Compound  Space group  Case  Functional  Remark  Result
tetragonal sodium aluminum iodide NaAlI4  I-4  -  r2SCAN meta-GGA  -  formation enthalpy -1.18 eV per atom
tetragonal yttrium scandium gallium nitride Y3Sc2Ga2N7  I4/mmm  -  HSE06 hybrid DFT  -  formation enthalpy -1.26 eV per atom
Ag2TlGaO4  P-3m1  -  HSE06 hybrid DFT  -  wavenumber of the lowest-lying optical phonon at the Brillouin zone centre (negative if imaginary) 23.67 cm⁻¹
In3Ga2As4P  Cm  -  HSEsol  -  orientationally averaged effective hole mass (harmonic average) 0.119 m0; ΔE_mix vs. Imm2 Ga5As4P and Imm2 In5As4P 18.41 meV per atom
Ti3STe5  P3m1  -  rVV10  without LO-TO splitting  highest phonon wavenumber at q = 0 (without LO–TO splitting) 297 cm⁻¹
cubic Ca2NiPd intermetallic  Fm-3m  in the Ca2PtPd lattice  r2SCAN meta-GGA  doubtful  average Fermi velocity 4.412 10⁵ m/s; maximum site-projected spin moment 0.000 μ_B
tetragonal CaCd2Ag2 intermetallic  I4/mmm  -  r2SCAN meta-GGA  -  mean density of states in a window of roughly ±0.2 eV centred on EF 0.434 states/eV per atom; direction-averaged Drude plasma frequency 6.400 eV; basal-plane Drude plasma energy ħω_p 6.178 eV; free-carrier plasma energy in the c direction 6.823 eV; (ρλ)_avg over directions 11.33 10⁻¹⁶ Ω m²; basal-plane ρλ 11.94 10⁻¹⁶ Ω m²
orthorhombic scandium hafnium telluride Sc2HfTe4  Cmmm  (001) biaxial strain, ε = -1%  DFT (PBEsol)  -  mean density of states in a window of roughly ±0.2 eV centred on EF 0.555 states/eV per atom; strain energy Es 1.969 meV per atom; mean in-plane normal stress in the tension-positive convention -1.204 GPa
K2MgZrS4  P2/m  -  vdW-DF3-opt1  without LO-TO splitting  highest phonon wavenumber at q = 0 (without LO–TO splitting) 323 cm⁻¹
orthorhombic TiTeS2  Pmn21  -  HSE06+D3(BJ)  -  volume 19.6 A^3/atom
cubic magnesium scandium carbide Mg2Sc6C  Fm-3m  in the Mg2Sc6O lattice  HSE06 hybrid DFT  -  mean density of states in a window of roughly ±0.2 eV centred on EF 0.519 states/eV per atom
TiCu3Al2  P4/mmm  -  PET-OMat-S (machine-learned potential)  -  bulk elastic modulus 125 GPa